| Compound | Symmetry | Case | Method | Remark | VBM depth below vacuum [eV] |
|---|---|---|---|---|---|
| Bi<sub>10</sub>Mo<sub>3</sub>O<sub>24</sub> (100) | C2 | BiO termination above O, from the bulk band edges | DFT (r2SCAN) | - | 6.21 |
| LiB6C | Amm2 | (011) surface, ending in B over 2 B and Li, from the bulk band edges | hybrid DFT (HSE06) | - | 6.07 |
| rock-salt ScN | Fm-3m | (110) surface, ending in ScN over ScN, from the bulk band edges | hybrid DFT (HSE06) | - | 3.89 |
| C<sub>10</sub>H<sub>8</sub>Br<sub>4</sub>CdN<sub>2</sub> (010) | P2<sub>1</sub>/c | H termination above Br, C (out of CN), half a layer of C, H, half a layer of C, half a layer of C, H, half a layer of C, N (out of CN), H and Br, from the bulk band edges | hybrid DFT (HSE06) | - | 5.63 |
| Ba<sub>3</sub>Mo<sub>2</sub>O<sub>2</sub>(PO<sub>4</sub>)<sub>4</sub> (01-1) | P-1 | O (out of BaO<sub>2</sub>P) termination above O, BaOP (out of BaO<sub>2</sub>P) and 2 O, from the bulk band edges | hybrid DFT (HSE06) | - | 6.68 |
| C20H26MnN4O12S2(1-10) surface | P-1 | top layer H (out of MnC2H4N2O4), then C (out of C4O), HN (out of H2N), C (out of CH2), H (out of HO2), C (out of CH) and CH, from the bulk band edges | r2SCAN+rVV10 | - | 4.73 |
| Y<sub>4</sub>Zr<sub>3</sub>O<sub>12</sub> (031) | P-1 | ZrO<sub>2</sub> termination above Y<sub>4</sub>ZrO<sub>8</sub>, from the bulk band edges | hybrid DFT (HSE06) | - | 6.45 |
| P2TeS6 | R3 | (0001) surface, ending in 3 S over P, from the bulk band edges | r2SCAN+rVV10 | - | 6.21 |
| GeAs<sub>4</sub>Te<sub>7</sub> (0001) | P-3m1 | Te termination above As, Te and Ge, from the bulk band edges | r2SCAN+rVV10 | - | 4.67 |
| Mg<sub>2</sub>CdO<sub>3</sub> (10-11) | P-3m1 | half a layer of O termination above Cd, from the bulk band edges | hybrid DFT (HSE06) | - | 6.13 |
| CuInSeS (010) | Cc | Se termination above In, from the bulk band edges | hybrid DFT (HSE06) | - | 5.65 |
| BaAu<sub>2</sub>GeSe<sub>4</sub> (010) | I222 | 2 Se termination above BaAu<sub>2</sub>Ge, from the bulk band edges | r2SCAN+rVV10 | - | 5.13 |
| Sr<sub>2</sub>B<sub>2</sub>O<sub>5</sub> (001) | P2<sub>1</sub>/c | O termination above O and B, from the bulk band edges | hybrid DFT (HSE06) | - | 6.77 |
| Cs<sub>2</sub>NaC<sub>6</sub>N<sub>9</sub> (11-20) | P6<sub>3</sub>/m | N termination above half a layer of C<sub>4</sub>N<sub>4</sub>, half a layer of C<sub>4</sub>N<sub>4</sub>, N and N, from the bulk band edges | DFT (r2SCAN) | - | 6.79 |
| Na<sub>2</sub>MgCl<sub>4</sub> (010) | Pbam | Cl termination above Na, from the bulk band edges | DFT (r2SCAN) | - | 7.23 |
| rock-salt CsH (100) | - | CsH termination above CsH, from the bulk band edges | hybrid DFT (HSE06) | - | 3.79 |
| CaNb<sub>2</sub>O<sub>4</sub> (102) | Pbcm | 2 Nb termination above Ca, from the bulk band edges | DFT (r2SCAN) | - | 3.92 |
| Sr6GaN5 | P63/mcm | (10-11) surface, ending in Sr over N, Sr and SrN, from the bulk band edges | DFT (r2SCAN) | - | 2.44 |
| Al4SnO7 | Pmn21 | (210) surface, ending in AlO3 over Al, from the bulk band edges | DFT (r2SCAN) | - | 7.10 |
| Mg<sub>3</sub>Hf<sub>2</sub>ZrN<sub>6</sub> (10-1) | C2/m | Mg<sub>3</sub>Hf<sub>2</sub>ZrN<sub>6</sub> termination above Mg<sub>3</sub>Hf<sub>2</sub>ZrN<sub>6</sub>, from the bulk band edges | hybrid DFT (HSE06) | - | 4.70 |
| BaCuO<sub>2</sub> (010) | Cmcm | Ba termination above 2 O, from the bulk band edges | DFT (r2SCAN) | - | 2.77 |
| KSmP<sub>4</sub>O<sub>12</sub> (010) | C2/c | 2 O termination above 2 O, from the bulk band edges | hybrid DFT (HSE06) | 4f levels left out | 8.76 |
| CsCeF<sub>5</sub> (10-1) | P2<sub>1</sub>/c | F (out of 3 F) termination above F, half a layer of F, 2 F, F, CsCeF<sub>3</sub>, Cs<sub>2</sub>Ce<sub>2</sub>F<sub>2</sub>, CsCeF<sub>3</sub>, F, 2 F and 3 F, from the bulk band edges | DFT (r2SCAN) | - | 8.81 |
| Cs<sub>2</sub>KCoF<sub>6</sub> (110) | Immm | half a layer of Cs termination above F, from the bulk band edges | r2SCAN+U | - | 5.70 |